Calculated properties

VKTeO₅ (P2₁/c, #14); r²SCAN+rVV10; weighted surface energy of the Wulff shape: 0.50 J/m^2; area fraction of the dominant facet family in the Wulff shape: 27 %; Wulff shape flatness: 1.08; elongation of the equilibrium crystal habit: 1.44; equilibrium crystal shape (ECS) sphericity Ψ: 0.91; formation energy of a 5 nm nanoparticle: -1.984 eV atom⁻¹
BaSrO2 (P4/mmm); DFT (r2SCAN); bulk modulus K: 83 GPa
Ni₂LaSi₂ (105) surface (I4/mmm, #139), spin-paired calculation; DFT (r2SCAN); surface formation energy: 1.38 J/m^2
PtNiCo₄ (C2, #5); DFT (r2SCAN); crystal density: 11.71 g/cc; density of states at the Fermi energy: 0.818 per eV per atom
rhombohedral AlBiO₃ (R3c, #161); hybrid DFT (HSE06); volume: 11.1 A^3/atom
ZnPt₂Ni (P4/mmm, #123); DFT (r2SCAN); shear modulus: 78 GPa; tensile modulus: 208 GPa
Mg₆Ge₉N₁₆ (P1, #1); DFT (r2SCAN); formation energy per atom: -0.55 eV atom⁻¹
TiGeO₄ (Pmn2₁, #31); DFT (r2SCAN); magnetic moment per atom: 0.00 μ_B/atom
Sc₂BaSe₄ (Pnma, #62); DFT (r2SCAN); crystal density: 4.96 g/cc; E_compound − E_competing phases: -37 meV atom⁻¹; cohesive energy Ec: 5.01 eV atom⁻¹
HfCr₂InK₂Se₈ (C2/m, #12); DFT (r2SCAN); shear modulus: 14 GPa; tensile modulus: 36 GPa
Ba7Ir2O13 (C2); DFT (r2SCAN); shear modulus: 36 GPa; tensile modulus: 93 GPa
Sr3CaHfO6 (R-3c), (11-20) surface; DFT (r2SCAN); surface formation energy: 0.94 J/m^2
Sn₂GaPt₃Hf₃ (Imm2, #44); DFT (r2SCAN); shear modulus: 54 GPa; tensile modulus: 146 GPa
NbSiSb (P4/nmm, #129); DFT (r2SCAN); volume: 18.3 A^3/atom
thorium ditelluride (P3̄m1, #164); r²SCAN+D4; shear modulus: 11 GPa; tensile modulus: 27 GPa
gallium(III) fluoride (R3̄c, #167); r²SCAN+rVV10; formation energy per atom: -2.94 eV atom⁻¹; vs measured: formation enthalpy = -1174.9 kJ/mol (298 K)